We ran DD-PBE0 on HSE06 geometries on an arsenic substitutional on oxygen in monoclinic ZrO2 (space group P21/c) (charge +2, spin 1/2, on the O site with 3 Zr at a mean 2.09 Å, about C1 symmetry, nucleus: O with 3 Zr at 2.04 to 2.15 Å, 2.67 Å from the atom with the most spin) (remark: this charge is never the stable one) and found that its ¹⁷O hyperfine coupling (A_xx + A_yy + A_zz)/3 is -14.7 MHz, its axial component of the ¹⁷O hyperfine tensor, (A∥ − A_iso)/2 is -6.32 MHz, its ¹⁷O nuclear quadrupole coupling e²Qq/h is -0.80 MHz and its site spin magnetisation (Voronoi-cell integration) is 0.042 electrons.

When a C atom (in a molecule with no bond to the surface; bonded to 3 H and C; one of 2 alike) of intact adsorbed iPrOH on α-cristobalite SiO2(101) with 2.4 OSiMe3 and 2.4 OH per nm² (coverage 0.61 per nm²) is calculated with HSE06 ΔSCF on r²SCAN+rVV10 geometries (remark: its lab check passed, but had no case like this; one of several forms of this termination), the C 1s XPS peak position on a binding-energy scale zeroed at the adsorbate-free surface's vacuum level and calibrated with one measured line is 289.71 eV.

When oxygen vacancy in 1:2:1 amorphous In-Ga-Zn oxide (In:Ga:Zn cation ratio) (S7 (171-atom structural model)) is calculated with r²SCAN + transition-state theory (remark: a learned potential made the glass; not checked against measurements), the E_a from an Arrhenius fit of the defect diffusivity over 100–400 °C, charge state +2 is 1.74 eV and the log₁₀(D₀ / cm² s⁻¹) for charge state +2, 100–400 °C is -1.7.

We ran PBEsol on HSE06 geometries on a nitrogen substitutional on oxygen adjacent to a lithium substitutional on zinc in InGaZnO4 (indium gallium zinc oxide) (space group P2/m) (Ga and Zn ordered in rows, charge +3, spin 1/2, on the O site with 2 Ga and 2 Zn at a mean 1.99 Å, about C1 symmetry, nucleus: In with 6 O at 2.08 to 2.24 Å, 3.05 Å from the atom with the most spin) and found that its ¹¹⁵In nuclear quadrupole coupling constant is 149 MHz and its site spin magnetisation (Voronoi-cell integration) is 0.006 electrons.

When the bound H–vacancy pair, with the vacancy on the Ni site, in Ni-Al compound NiAl (space group Pm-3m) is calculated with RPBE on rescaled r²SCAN geometries (remark: not checked against measurements), the log₁₀(N_vac/N_host) for a trapped H fraction of 0.5 at T = 100 °C is -5.2, the log₁₀(N_vac/N_host) for a trapped H fraction of 0.5 at T = 400 °C is -3.1 and the log₁₀(N_vac/N_host) for a trapped H fraction of 0.5 at T = 800 °C is -2.1.

We ran PBEsol (partly with r²SCAN force constants) + T-matrix and Boltzmann transport on a bromine substitutional on arsenic in GaAs (gallium arsenide) (BTE-RTA, T = 300 K, q = +2, n_def = 1e20 cm⁻³, carrier-phonon scattering not included) (remark: the same calculation in r2SCAN missed its lab check on dopants that give free carriers; the defect's scattering is probably a little low) and found that its frequency at which the cumulative κ_L reaches 50% of its total is 1.2 THz and its phonon MFP at 50% thermal conductivity accumulation is 220 nm.

When RuO4 adsorbed on a full inhibitor layer of 1,3-dimethylimidazol-2-ylidene (bound by IMe → C5H7N2* + ½ H2; 3.8 per nm²) on clean (0001) surface of ruthenium (1.57 nm² surface unit cell) is calculated with transition-state theory on rev-vdW-DF2//r²SCAN+rVV10 (remark: not checked against measurements; the adsorbed precursor is ionized, so this holds only at about one per cell; with estimated vibrations), the Arrhenius activation energy of molecular desorption at 250 °C is 1.78 eV, the base-10 logarithm of the rate constant for desorption of the intact molecule in s⁻¹ at 150 °C is -5.8, the base-10 logarithm of the rate constant for desorption of the intact molecule in s⁻¹ at 250 °C is -1.7 and the base-10 logarithm of the rate constant for desorption of the intact molecule in s⁻¹ at 350 °C is 1.0.

When a 3-atom Rh cluster on TiN(111), with a full layer of O in the places of the next N, and H on one O in three (lowest in energy among the flat-lying isomers) is calculated with r²SCAN+rVV10 (remark: its magnetic state differs between methods; an idealized termination), the closest Rh···Rh contact within the cluster is 2.38 angstrom, the nearest-neighbor distance to a surface O atom is 2.11 angstrom, the net Bader charge of the cluster is 0.39 e, the Hirshfeld net spin population N↑ − N↓ of the cluster is 4.9 μ_B and the cluster–support adhesion energy, E_adh (gas-phase cluster fixed in the adsorbed geometry as reference, positive for binding) is 2.37 eV.

We ran ωB97M-V//ωB97X-D3(BJ) on the gas-phase dissociative ionization e⁻ + SiH(OEt) → SiH + OEt⁺ (rearranged) + 2 e⁻ (remark: not checked against measurements) and found that its thermodynamic energy threshold E_thr at 0 K is 10.93 eV.

When gas-phase negative ion formation via e⁻ + CF3CH2OH → OCH2CF3 + H⁻ (parent molecule: 2,2,2-trifluoroethanol) is calculated with B2GP-PLYP-D3(BJ)//ωB97X-D3(BJ) (remark: not checked against measurements), the thermodynamic energy threshold E_thr at 0 K is 3.93 eV.

We ran r²SCAN-D4//PBE0-D3(BJ) on the gas-phase reaction [ZnHEt]2 → 2 ZnHEt (remark: not checked against measurements) and found that its dissociation enthalpy (T = 298 K) is 51.1 kJ mol⁻¹.

We ran HSE06 on Hf2SnC MAX phase (space group P63/mmc) (r2SCAN structure) and found that its ρ₀λ product along a (constant mean free path approximation) is 11.7 ×10⁻¹⁶ Ω m², its resistivity–mean free path product for transport along c, constant-λ approximation is 23.0 ×10⁻¹⁶ Ω m² and its ratio λ/⟨σ⟩ of mean free path to direction-averaged conductivity (constant λ) is 14.0 ×10⁻¹⁶ Ω m².

We ran r²SCAN-D4//ωB97X-D3(BJ) on the gas-phase dissociative electron attachment e⁻ + MoO2Br → MoOBr + O⁻ (remark: not checked against measurements) and found that its thermodynamic energy threshold E_thr at 0 K is 4.98 eV.

We ran transition-state theory on r²SCAN+rVV10 with RPBE's prefactor on a single Ru adatom on the Co_0.75Mn_0.25 top layer of Co(0001) (remark: not checked against measurements; functionals disagree on its spin; the added element's arrangement is assumed; the prefactor is assumed, and may be tenfold off) and found that its Γ_ex per path for adatom exchange with a surface atom at 25 °C is 4e-14 s⁻¹, its Γ_ex per path for adatom exchange with a surface atom at 100 °C is 6.4e-09 s⁻¹, its Γ_ex per path for adatom exchange with a surface atom at 250 °C is 0.0055 s⁻¹ and its Γ_ex per path for adatom exchange with a surface atom at 400 °C is 11 s⁻¹.

When trifluoroacetylacetone (enol) adsorbed on hydroxylated monoclinic HfO2(-111), with 2.3 terminal OH and 2.3 bridging OH per nm² (intact molecule, surface coverage 0.76 nm^-2) is calculated with r²SCAN+rVV10 (remark: at best metastable, as a reacted form is lower in r2SCAN+rVV10), the closest bonding distance of adsorbate O to surface Hf is 2.14 angstrom, the closest bonding distance of adsorbate C to surface O is 1.50 angstrom, the maximum change in C–C bond length upon adsorption is 0.127 angstrom, the largest change in d(C–O) from the free to the adsorbed molecule is 0.075 angstrom and the largest change in d(O–H) from the free to the adsorbed molecule is -0.027 angstrom.

We ran r²SCAN+rVV10 on Al adatom on free-standing graphene with a divacancy having 4 edge C atoms substituted by N (remark: this method missed its lab check) and found that its E_b at the lowest-energy site, relative to the free atom (positive = bound) is 8.15 eV, its adsorption energy at the most stable site relative to bulk Al, negative if more stable than the bulk is -4.41 eV and its ΔE at the most stable site, relative to an adatom on the defect-free sheet is -7.07 eV.

We ran ωB97X-D3(BJ) on gaseous BH(AsH3) (name: (arsine)hydridoboron) (remark: a ground state's spin is unsure; a species has a lower, rearranged form; the neutral has a lower form) and found that its Hirshfeld charge of the boron atom is -0.21 e, its charge from Hirshfeld population analysis on the lone H bound to the central B is -0.07 e, its Hirshfeld charge on the arsine ligand is 0.27 e, its spin population (Hirshfeld) of the boron atom is 1.39, its Hirshfeld N_α − N_β for the terminal H on the central B is 0.09 and its Hirshfeld spin population on the arsine ligand is 0.53.

We ran detailed balance with unit sticking on rev-vdW-DF2 on SiH3CH3 adsorbed on Si-terminated NiSi2(111) (remark: this method missed its lab check on binding energies) and found that its common logarithm of the desorption rate coefficient k_des in s⁻¹ at 200 °C is 12.3, its common logarithm of the desorption rate coefficient k_des in s⁻¹ at 300 °C is 12.6 and its common logarithm of the desorption rate coefficient k_des in s⁻¹ at 400 °C is 12.8.

We ran r²SCAN+rVV10 on Si2H6 adsorbed on H-terminated Si(111), with one H on each top Si atom (intact molecule, surface coverage 0.87 nm^-2) and found that its shortest adsorbate-surface Si(ads)···H(surf) contact (non-bonded) is 2.92 angstrom, its maximum change in Si–Si bond length upon adsorption is 0.004 angstrom and its largest change in d(Si–H) from the free to the adsorbed molecule is 0.001 angstrom.

When an inhibitor layer of aniline (bound by aniline → C6H6N* + ½ H2) on bare Cu(111) (1.48 nm² cell) is calculated with optB88-vdW//r²SCAN+rVV10 (remark: r2SCAN+rVV10 missed its lab check on layers' densities and losses; the full layer is unfavourable at 200 °C and 100 Pa), the saturated surface coverage, with filling stopped when sites run out or the energy gain per further molecule is more than 0.5 eV below that of the first is 5.4 molecules per nm².

We ran LDA on r²SCAN+rVV10 geometries on a vacancy of O at the head-to-tail 90° domain wall on (101) in tetragonal PbTiO3 (defect coordinates (0.5, 0, 0.5) referred to the nonpolar parent cell, charge q = +2, wall coverage of one defect per 89 Å²) (remark: not checked against measurements; the periodic cell distorts the wall's potential step; uncorrected for its images' field, which can attract the wall) and found that its energy of attraction between the defect and the domain wall (negative if they repel) is 0.273 eV and its unsigned energy difference of the defect between the two domains is 0.008 eV.

When perovskite SrTiO3:Ba (3 Ba_Sr per 4 f.u.) (lowest arrangement found, (110) film at +2% biaxial strain, space group Pm) is calculated with r²SCAN+rVV10 (remark: not checked against measurements; for one orientation of the dopants), the ECoN(Sr) is 11.5, the largest deviation of Sr from its ideal lattice site is 0.18 angstrom, the average bond length d_av of Ti is 1.942 angstrom, the minimum first-shell bond length R_min of Ti is 1.845 angstrom, the ECoN(Ti) is 4.9 and the largest deviation of Ti from its ideal lattice site is 0.23 angstrom.

When the reaction Y* + 3 F* + 3 CH4(g) → Y vacancy + Y(CH3)3(g) + 3 HF(g) at a top Y atom (originally bonded to 8 F) on YF3(010) (1.66 nm² cell) is calculated with HSE06-D3(BJ)//r²SCAN+rVV10 (remark: r2SCAN+rVV10 missed its lab check on which materials etch), the overall reaction energy, normalised to the number of atoms removed is 13.94 eV.

We ran r2SCAN on an O atom (bonded to 1 In, 1 Ga and 2 Zn; 2.60 Å from the defect) at an O vacancy holding two H (charge +2; as one H on metal and a hydroxyl; the missing O was bonded to 1 Ga and 3 Zn; nearest metals Ga at 1.7 Å, Zn at 2.1 Å, Zn at 2.2 Å, Zn at 2.7 Å and Ga at 3.0 Å) in a-InGaZnO (In:Ga:Zn = 1:3:2) (remark: such values missed their lab check; a learned potential made the glass; includes a lasting rearrangement of the glass) and found that its NQCC C_Q for ¹⁷O is -3.71 MHz and its electric field gradient asymmetry parameter is 0.86.